Simulation summary

one Ag atom adsorbed on two epitaxial Ag monolayers constrained to the in-plane lattice of their Mo(110) substrate was studied in transition-state theory on PBEsol with r2SCAN+rVV10's prefactor (remark: not checked against measurements; the added element's arrangement is assumed; the prefactor is assumed, and may be tenfold off), where its Γ_ex per path for adatom exchange with a surface atom at 25 °C equals 0.0012 s⁻¹, its Γ_ex per path for adatom exchange with a surface atom at 100 °C equals 1.4 s⁻¹, its Γ_ex per path for adatom exchange with a surface atom at 250 °C equals 4300 s⁻¹ and its Γ_ex per path for adatom exchange with a surface atom at 400 °C equals 370000 s⁻¹.

The recoil ejection of SiBr from the surface of p(2×2)-reconstructed Si(100) slab (initially adsorbate-free, tilted dimers) with Br added at a surface density of 3.4 nm⁻² (kick along the outward normal to the group SiBr as a whole, which has 3 Si-Si bonds to the surface and whose Si lies 2.08 Å below the highest atom, 1.18 nm² cell at 0 K) was studied in r²SCAN (remark: Bader's method divides the host's own bonds unreliably), where its net Bader charge of the kicked silicon atom prior to recoil equals 0.64 e and its average net atomic charge (Bader) per Si atom bonded to it before the recoil is applied equals 0.18 e.

rupture of the Si–O bond of SiF₃-OSi(OH)₃ (a molecular model of SiO₂) on attack by acetic acid in water (3 further explicit waters, etchant at 1 mol/L, associative path) was studied in r2SCAN-D4/SMD//B3LYP-D4 (remark: this method missed its lab check; the change with temperature is unreliable), where its decadic logarithm of the Eyring–Polanyi rate per bond in s⁻¹ at 80 °C with etchant at 1 mol dm⁻³ equals 4.9.

amorphous indium titanium oxide (In:Ti = 5:1 in atomic ratio) with interstitial hydrogen (charge -1, with H bonded to In at 1.71 Å, In at 2.33 Å, and 2.47 Å from the nearest O) was studied in r²SCAN (remark: a learned potential made the glass; this method's wavenumbers just missed their lab check), where its frequency of the highest harmonic H mode equals 1799 1/cm and its Q_B(H) equals -0.33 e.

the reaction Rh(EtCp)(chd)* → Rh(cyclo[CH2CHCHCHCHCH])(EtCp)* + H* on Rh(211) precovered with 7.9 NH per nm² (1.78 nm² cell, chd: 1,3-cyclohexadiene) was studied in optB88-vdW//rev-vdW-DF2 (remark: the same calculation in rev-vdW-DF2 missed its lab check on clean surfaces' barriers; it binds differently on the clean surface), where its transition-state energy relative to that on the clean surface, both referenced to the gas phase equals 3.29 eV.

The nearest metal to an H on metal at an O vacancy holding one H (charge +1) in amorphous InGaZnO4 (cooled at 3 K/ps) was studied in HSE06 ΔSCF on r2SCAN geometries (remark: not checked against measurements; a learned potential made the glass; without the cell's charged background, about 0.2 eV higher per unit of positive charge; some sites include a lasting rearrangement of the glass), where its Ga 2p XPS binding-energy shift from the element's average in the defect-free film (mean over 10 Ga-occupied sites) equals 0.24 eV, its Ga 2p BE shift vs. the defect-free film's Ga mean (lowest of 10 Ga sites) equals -0.06 eV and its E_b(Ga 2p, highest of 10 Ga sites) − E_b(Ga 2p, defect-free film mean) equals 0.69 eV.

Al(CH₃)₂Cl coadsorbed with a pre-existing acetylacetonate adlayer (2.5 acac per nm²) on an Al/Sc-terminated Al₃Sc(111) slab (2.03 nm² cell, acac: acetylacetonate) was studied in r2SCAN+rVV10//rev-vdW-DF2 (remark: the same calculation in rev-vdW-DF2 missed its lab check on clean surfaces; an adsorbed state may be short-lived; the clean surface's cell may differ in width; it binds differently on the clean surface), where its weakening of adsorption relative to the clean surface (positive if weaker) equals 0.25 eV.

Within r²SCAN, Co diffusion along the Σ7 (21-30)[0001] symmetric tilt grain boundary in hcp Ru (remark: this method missed its lab check) is found to have a [45̄10] diffusion activation energy, migration plus any defect formation of 3.54 eV.

Cl(ads) on Mo₃Si(110) (Si termination, O precoverage 11.8 nm⁻²) (1.35 nm² cell) was studied in RPBE//rev-vdW-DF2 (remark: the same calculation in rev-vdW-DF2 missed its lab check on clean surfaces; the surface itself rearranges; the layer has a lower arrangement that the search missed), where its surface binding energy of the adsorbate, E_b (negative if bound) equals -3.04 eV.

A C atom (in C12H15HfO; bonded to 3 C and Hf; one of 2 alike) of the adsorbed product of the step O-Hf(MeCp)2(OMe)* + H2O → O-Hf(MeCp)2(OH)* + MeOH (earlier: Hf(MeCp)2Me(OMe) binds at O-H and loses Me as CH4) on hydroxylated m-HfO₂(1̄11) with terminal and bridging OH coverages of 2.3 and 2.3 nm⁻² (coverage 0.76 per nm²) was studied in PBEsol ΔSCF on r2SCAN+rVV10 geometries (remark: not checked against measurements; the product may have lower forms), where its core-level C 1s binding-energy shift (relative to C bonded to 3 C and Hf in gaseous Hf(MeCp)2Me(OMe)) equals -0.17 eV.

Within rev-vdW-DF2, the step in which adsorbed CHCHCHCHCO and adsorbed O react to give adsorbed CCHCHCHCO and adsorbed OH on Pt(111) (remark: not checked against measurements) is found to have a reaction energy for separately adsorbed reactants and products of -0.02 eV.

Within r2SCAN with semicore states, a Zn atom (bonded to 4 O at 1.95 to 2.03 Å) in amorphous In-Zn oxide (In:Zn = 1:3) (defect-free, quenched sample 5) (remark: such values missed their lab check; a learned potential made the glass; the sign means little, as η is near 1) is found to have a ⁶⁷Zn quadrupole coupling C_Q (eQV_zz/h) of 13.8 MHz.

Within PBEsol on r2SCAN geometries, migration of the Bi interstitial in Ta₅N₆ in No. 193 (remark: not checked against measurements; a lower path may be missing; may be a little too low, as the path may rely on the cell's periodic images) is found to have an E_m in the (001) plane of 3.43 eV, an upper bound on the 3D migration barrier of 7.11 eV, a transition-state solution energy of Bi, highest saddle, vs. elemental bulk Bi of 11.02 eV and a migration barrier for purely interstitial diffusion, without occupying a host lattice site of 13.51 eV.

An O atom (bonded to 2 In and 1 Zn; 2.77 Å from the defect) at two interstitial H from a split H2 (charge 0; as one H on metal and a hydroxyl; the metals nearest to either H are Zn at 1.6 Å, Zn at 1.7 Å, In at 2.6 Å, Zn at 2.6 Å and In at 2.6 Å) in amorphous In-Zn oxide (In:Zn = 2:1) was studied in r²SCAN (remark: not checked against measurements; a learned potential made the glass; with the core hole its sign may differ), where its O 1s BE shift (initial state only) vs. mean O BE of the defect-free film equals 0.09 eV and its change in the atom's initial-state O 1s binding energy on introducing the defect equals 0.05 eV.

Within r2SCAN on r2SCAN+rVV10 geometries, a T-phase (P42/nmc) Hf₀.₅Zr₀.₅O₂ (101) film with 6 layers of metal ions and vacuum on both sides (indexed on a 3.6 × 3.6 × 5.2 Å cell, Hf and Zr in alternate planes, bare, doped with 1 Zn for Hf and 1 O vacancy per 45 Å² cell, dopants in the middle layers) (remark: not checked against measurements; the doped film is only metastable; includes a rearrangement of a face) is found to have an E_sol (wurtzite ZnO consumed, monoclinic HfO₂ released) of 1.373 eV per Zn and a magnitude of the dopant-induced change in the vacuum potential step across the slab of 0.23 eV.

Within PBE0-D3(BJ)//ωB97X-D3(BJ), gaseous SbCl2(NEt2) (name: dichloro(diethylamido)antimony) (remark: not checked against measurements) is found to have a vertical IE of 8.34 eV, an adiabatic electron affinity E_ea of 1.48 eV and a negative-ion vertical detachment energy of 2.95 eV.

An ordered monolayer of the alcohol C18H38O (R-OH → RO* + ½ H2, R = octadecyl) on bare Ta(110) (3.72 molecules per nm², 2 per cell) was studied in BEEF-vdW on rev-vdW-DF2 geometries (remark: this kind of calculation missed its lab check; such changes were mostly too negative), where its work function shift ΔΦ on coating equals -2.07 eV.

Within transition-state theory on RPBE//r2SCAN+rVV10, the etch step (*O)SiF3 + F(g) → *O• + SiF4(g) (F• breaking the last Si-O back bond, from the Si side; once the site has reacted with 1 HF) on (0001) surface of α-quartz SiO₂ with 9.7 F per nm² (1.44 nm² cell) (remark: r2SCAN+rVV10 missed its lab check on barriers; semilocal DFT tends to lower or remove radicals' barriers) is found to have a lg(r/s⁻¹) per free surface site at 25 °C, starting from the gas at a pressure of 1 Torr of 1.2, a lg(r/s⁻¹) per free surface site at 250 °C, starting from the gas at a pressure of 1 Torr of 2.4 and a lg(r/s⁻¹) per free surface site at 600 °C, starting from the gas at a pressure of 1 Torr of 3.1.

the dissociation of CH₃CH₂CH₂CH₃* into CH₃CH₂CH₂CH₂* and H* on the Si-terminated HfSi(210) surface (lattice parameters b < c < a) was studied in rev-vdW-DF2, where its d_TS(C-H), breaking bond equals 1.67 Å, its absolute value of the transition-state imaginary frequency, frozen slab equals 983 1/cm, its net Bader charge of the adsorbate at the transition state equals -0.56 e and its zero-point energy contribution to the forward activation barrier equals -0.17 eV.

Within r2SCAN+rVV10, GaN (101̄0) slab with every top Ga bonded to one OH and every top N to one H, after swapping 4.1 OH/nm² for F (0.99 nm² cell) is found to have a highest occupied energy level in the top half of the slab with respect to vacuum of -7.54 eV and a LUMO level of the upper half of the slab relative to vacuum of -4.62 eV.

A Si substitutional on La complexed with a Hf substitutional on La in hexagonal La₂O₃ in No. 164 (charge +2, at a 4-fold site of O, C1 but nearly Cs symmetry, local vibrational mode: the 2nd highest of 4 found about its light atoms) was studied in r²SCAN (remark: its lab check passed, but had no case like this), where its mode frequency (harmonic) equals 832 1/cm and its harmonic frequency with the defect's ²⁸Si replaced by ³⁰Si equals 819 1/cm.

Within HSE06 on r2SCAN geometries, an O atom (bonded to 3 Ga; to 2 Ga and 1 Zn without the defect; 3.74 Å from the defect) at an O vacancy (charge +2; the missing O was bonded to 2 Ga and 1 Zn; nearest metals Ga at 2.3 Å, Ga at 2.5 Å, Ga at 2.6 Å, Zn at 3.1 Å and Ga at 3.4 Å) in amorphous Ga-Zn mixed oxide with a molar Ga-to-Zn ratio of 2:1 (remark: such values missed their lab check; a learned potential made the glass) is found to have a ¹⁷O quadrupole coupling constant (C_Q) of -5.05 MHz.

Within r2SCAN+rVV10 on rescaled r2SCAN geometries, interstitial F in IrSi in No. 62 (F takes a site of Si and pushes that atom out, under 1 bar of F2, if no compound forms) (remark: not checked against measurements) is found to have a log₁₀ c_eq (dissolved F atoms per host atom, T = 100 °C) of -11.0, a log₁₀ c_eq (dissolved F atoms per host atom, T = 400 °C) of -8.0 and a log₁₀ c_eq (dissolved F atoms per host atom, T = 800 °C) of -6.6.

Within r²SCAN, Pt migration by the interstitial mechanism in C in Fd-3m (path: the lowest for long-range travel, charge 0) (remark: a rival form or path lies close; this method missed its lab check) is found to have a migration volume (positive if pressure raises the barrier) of 1.2 Å^3, a strain derivative of the migration barrier for biaxial strain in the (001) plane (tensile positive), minimum over orientations of -233 meV/%, a biaxial strain sensitivity of the activation energy for migration, (001) plane, tension positive, signed maximum over orientations of 131 meV/%, a lowest (signed) strain coefficient of the migration energy among orientations, under uniaxial tension along [110] of -273 meV/% and a highest change in migration barrier per unit tensile strain over all orientations, uniaxial stress along [110] of 187 meV/%.

Within RPBE, bismuth in fcc copper at the (111)/(1̄1̄5)[11̄0] asymmetric tilt boundary (Σ = 9) (one solute atom per 1.00 nm²) (remark: only its sign in r2SCAN was checked against measurements) is found to have a Rice-Wang change in work of separation per solute atom, solute at its most stable site on either fracture surface (negative if embrittling) of -1.61 eV.

A Ga atom (bonded to 4 O; 2.32 Å from the defect) at interstitial H (charge -1; as a hydroxyl; nearest metals Ga at 2.3 Å, Ga at 2.4 Å, In at 2.7 Å, In at 2.8 Å and In at 3.0 Å) in amorphous In-Ga-Zn oxide (In:Ga:Zn = 2:3:1) was studied in r²SCAN (remark: not checked against measurements; a learned potential made the glass; metals trap two of the electrons, and in HSE06 such forms are almost never as stable as charge +1; includes a lasting rearrangement of the glass; without the cell's charged background, about 0.2 eV higher per unit of positive charge; with the core hole its sign may differ), where its Ga 1s BE shift (initial state only) vs. mean Ga BE of the defect-free film equals 0.17 eV and its change in the atom's initial-state Ga 1s binding energy on introducing the defect equals 0.39 eV.

Within r2SCAN+rVV10, the reaction 1/2 O2(g) → O(surface) on bare Ir(100) following oxygen adsorption, 13.6 × 10¹⁴ cm⁻² O added (1.18 nm² cell) (remark: this method missed its lab check) is found to have an integral reaction energy at this coverage, averaged from zero coverage of -1.77 eV and an interval-averaged reaction energy (coverage from 10.2/nm² to the current coverage) of -1.36 eV.

Within LAK on r2SCAN geometries, an O atom (bonded to 3 Ga; 3.56 Å from the defect) at an O vacancy holding two H (charge +2; as one H on metal and a hydroxyl; the missing O was bonded to 3 Ga; nearest metals Ga at 1.9 Å, Ga at 1.9 Å, Ga at 3.1 Å, Ga at 3.8 Å and Ga at 3.9 Å) in amorphous In-Ga mixed oxide with a molar In-to-Ga ratio of 1:5 (remark: such values missed their lab check; a learned potential made the glass) is found to have a ¹⁷O quadrupole coupling constant (C_Q) of 5.83 MHz.

The etch step (*Ge)(*GeH)GeCl2 → the surface without it + GeCl2(g) (GeCl2 leaving; once the site has reacted with 1 HCl) on Ge(110) surface with each topmost Ge atom bonded to one H atom (1.36 nm² cell) was studied in transition-state theory on r2SCAN+rVV10 (remark: this method missed its lab check on barriers), where its log10 of the barrier-crossing rate constant in s⁻¹ at 25 °C equals -4.9, its log10 of the barrier-crossing rate constant in s⁻¹ at 250 °C equals 3.3 and its log10 of the barrier-crossing rate constant in s⁻¹ at 600 °C equals 7.7.

Within r2SCAN ΔSCF on r2SCAN+rVV10 geometries, a Hf atom (in C6H18HfN3; bonded to 3 N, and to 2 Si of the surface) of reacted HfCp(NMe2)3 (split into C6H18HfN3 (on Si and Ti) and C5H5 (on Ti)) on pristine C54 TiSi₂(001) (coverage 0.64 per nm²) (remark: its lab check passed, but had no case like this; the thin slab distorts; the surface is metastable, as it has a lower form; its calibration, in a metal, may not carry over; other products may be lower; less sure for a transition metal in a compound) is found to have a Hf 4f7/2 binding energy (referenced to the Fermi level, calibrated to one measured line) of 14.85 eV.

the gas-phase silylation ScCp2Cl + SiH4 → Sc(SiH3)CpCl + CpH was studied in ωB97X-D3(BJ), where its Sc–Si internuclear separation for the new bond in the first-listed product equals 2.69 Å, its MBO(Sc–Si) for the new bond in the first product equals 0.90, its Sc Hirshfeld charge (first product) equals 0.50 e, its H–C internuclear separation for the new bond in the second-listed product equals 1.11 Å and its MBO of the newly formed H–C bond in product 2 equals 0.92.

W-Si divacancy in WSi2 in I4/mmm was studied in r²SCAN (remark: not checked against measurements; uses lower magnetic states in which it wasn't relaxed; may not be converged with the cell's size), where its association energy (Si vacancy and W vacancy, isolated defects minus complex) equals 0.55 eV.